DFT results

Task: estimate the GW (G₀W₀@PBE) result for tetragonal ordered Sc0.5Al0.5N in P-4m2.
Answer: calculated band gap Eg 3.12 eV

Q: What does PBE+U give for Ni3ZnMn4O12 in R-3?
A: The ΔHf is -1.50 eV atom⁻¹.